Task: estimate the DFT (r2SCAN) result for InAl4As4Sb in R3m (remark: without LO-TO splitting).
Answer: highest phonon wavenumber at q = 0 (without LO–TO splitting) 381 cm^-1

Q: What does DFT-PBEsol give for Ge<sub>8</sub>SiC in #44 (remark: without LO-TO splitting)?
A: The highest phonon wavenumber at q = 0 (without LO–TO splitting) is 476 cm^-1.

Task: estimate the DFT-PBEsol result for Li<sub>2</sub>AlGaI<sub>8</sub> in #5 (+0.75% uniaxial strain parallel to [001]) (remark: without LO-TO splitting).
Answer: highest phonon wavenumber at q = 0 (without LO–TO splitting) 338 cm^-1

Q: What does Stillinger-Weber (force field) give for ordered HgS<sub>0.8</sub>Te<sub>0.2</sub> in #160 (remark: without LO-TO splitting)?
A: The highest phonon wavenumber at q = 0 (without LO–TO splitting) is 344 cm^-1.

Q: What does hybrid DFT (HSE06) give for AcCuSeO6 in P312 (remark: without LO-TO splitting)?
A: The highest phonon wavenumber at q = 0 (without LO–TO splitting) is 743 cm^-1.

Q: What does DFT-PBEsol give for hexagonal Fe<sub>3</sub>Sn (+0.5% uniaxial strain parallel to [1-100]) (remark: without LO-TO splitting)?
A: The highest phonon wavenumber at q = 0 (without LO–TO splitting) is 271 cm^-1.

Task: estimate the DFT-PBEsol result for RbSc<sub>2</sub>Cl<sub>7</sub> in #65 (biaxially strained by -3% in the (001) plane) (remark: without LO-TO splitting).
Answer: highest phonon wavenumber at q = 0 (without LO–TO splitting) 341 cm^-1

Task: estimate the DFT-PBEsol result for MoRu2Ni2 in I4mm (+1.5% shear strain between [001] and [110]) (remark: without LO-TO splitting).
Answer: highest phonon wavenumber at q = 0 (without LO–TO splitting) 255 cm^-1